DFT results

Rh2MgSi (Cmcm), (001) surface, 17.5 Å slab / DFT (r2SCAN) / near-Fermi-level density of states (DOS, window half-width ≈ 0.2 eV): 0.433 states/eV per atom
Ni3GeSi2, (001) film, approximately 8 Å in thickness, {101}-oriented in the parent tetragonal frame, palladium in place of the outermost nickel / HSE12s / work function Φ: 4.4 eV
Al2CoY (Cmcm), (001) surface, 7.0 Å slab / hybrid DFT (HSE06) / computed energy gap: 0.0 eV
GaNbO4 (gallium orthoniobate) (I41md), neutral vacancy on the Ga sublattice, 36-atom host supercell, chemical potentials taken from the elemental phases / DFT-PBEsol / energy of formation: 8.9 eV
Fe3Mn (P63/mmc) / TM / total magnetic moment per atom: 3.0 Bohr magnetons per atom
Rh3Ta (P63/mmc), (0001) surface, 6.6 Å slab / HISS / computed energy gap: 0.0 eV
Ni2Nb, (001) film, thickness t ≈ 11 Å (ordered-cell indices) / EV93 / near-Fermi-level density of states (DOS, window half-width ≈ 0.2 eV): 0.692 states/eV per atom
CuNiLaSi2 (P4/nmm), (100) surface, 4.1 Å slab / optPBE-vdW (remark: doubtful: it includes the strain energy of another functional's geometry) / specific surface energy: 1.4 J/m²
HfZrSbAs (P-3m1) / PET-MAD-S 1.6 (machine-learned potential) / bulk modulus K: 108 GPa
Sn6IrCu2Rh3Ba3 (F222) / PET-MAD-S 1.6 (machine-learned potential) / maximum phonon frequency at Γ (simulation cell): 203.0 cm⁻¹
SnCdCu2S3Se (Cm), neutral vacancy on the Cu sublattice, 32-atom host supercell, chemical potentials taken from the elemental phases / SevenNet-l3i5 (machine-learned potential) / energy of formation: 0.6 eV
ZrHfCS (P63mc), neutral vacancy on the Hf sublattice, 32-atom simulation cell / DFT (LDA) / near-Fermi-level density of states (DOS, window half-width ≈ 0.4 eV): 0.259 states/eV per atom
CuNa2F4 (P21/c), (010) surface, 13.8 Å slab / DFT (LDA) / valence band maximum below the vacuum level: 5.4 eV
Au3RhCa4 (R-3m), neutral Rh on the Au site (14-fold site), 32-atom host supercell, chemical potentials taken from the elemental phases / WC (remark: doubtful: it includes the strain energy of another functional's geometry) / energy of formation: 0.8 eV
SrPtTeO6 (P312), (11-20) surface, 5.2 Å film / HISS / computed minimum vertical band gap: 2.456 eV
LaRuSi2 (P21/m), (010) surface, 10.2 Å film / vdW-DF2 (remark: doubtful: it includes the strain energy of another functional's geometry) / specific surface energy: 1.0 J/m²